DFT results

PBE+U gives rhombohedral Ba3NiRhO6 [R-3c] a maximum local spin moment of 1.760 μ_B. GGA-PBE gives La2LuScO6 [Cm] (on the lattice of La2YLuO6) a theoretical bandgap energy of 3.76 eV. DFT-LDA predicts that hexagonal MgZn [P-6m2] (+0.75% biaxial strain parallel to (0001)) has a theoretical bandgap energy of 0.00 eV. As measured, unstrained MgZn (phase not stated) has a band gap of 0 eV (metallic, no gap). GFN1-xTB (tight binding) predicts that monoclinic NbMoS2Se2 [Pm] has an atomic volume of 17.6 A^3/atom.